DFT-r2SCAN predicts that a Mn-for-Ni substitution (Mn_Ni) in tetragonal Y₂NiN₂ (#139) (1 in 5) has a unit-cell edge length a of 3.451 Å, a lattice constant c of 12.15 Å, a mean dopant–neighbour distance over the 2 closest atoms of 1.914 Å and a ΔV/V (per-atom volumes) of 1.380 %.
DFT-r2SCAN gives a Se-for-C substitution (Se_C) in rock-salt NbC (#225) (1 in 16) a unit-cell edge length a of 4.543 Å, a mean dopant–neighbour distance over the 6 closest atoms of 2.523 Å and a ΔV/V (per-atom volumes) of 4.230 %.
DFT-r2SCAN gives tetragonal SrPtAl₆ (#123) a unit-cell edge length a of 4.330 Å and a lattice constant c of 8.515 Å.
DFT-r2SCAN gives C substituting for B in Sr2Pt6BSb (R-3m) (1 in 4) a unit-cell edge length a of 5.866 Å, a lattice constant c of 19.41 Å, a mean dopant–neighbour distance over the 6 closest atoms of 2.077 Å and a ΔV/V (per-atom volumes) of -0.245 %.
DFT-r2SCAN gives an O-for-C substitution (O_C) (5-fold site) in rhombohedral Ti₂Al₂Hf₂C₅ (#166) (1 in 15) a unit-cell edge length a of 3.311 Å, a lattice constant c of 42.05 Å, a mean dopant–neighbour distance over the 5 closest atoms of 2.123 Å and a ΔV/V (per-atom volumes) of -0.239 %.
DFT-r2SCAN gives Sc4AlBiN2 (Amm2) a unit-cell edge length a of 14.32 Å, a b of 3.308 Å, a lattice constant c of 5.724 Å, a ρ of 5.435 g/cm^3, a mean nearest-neighbor separation of 2.441 Å and a mean interatomic distance between aluminum and its 12 nearest neighbouring atoms of 3.164 Å.
DFT-r2SCAN predicts that a N-for-O substitution (N_O) in hexagonal BaAuO₂ (#194) (1 in 16) has a unit-cell edge length a of 4.231 Å, a lattice constant c of 12.04 Å, a ⟨dNN⟩ at the dopant site of 1.812 Å and a ΔV/V (per-atom volumes) of 0.300 %.
DFT-r2SCAN gives tetragonal MgPd₉Zn₂ (#123) a unit-cell edge length a of 3.896 Å and a lattice constant c of 11.65 Å.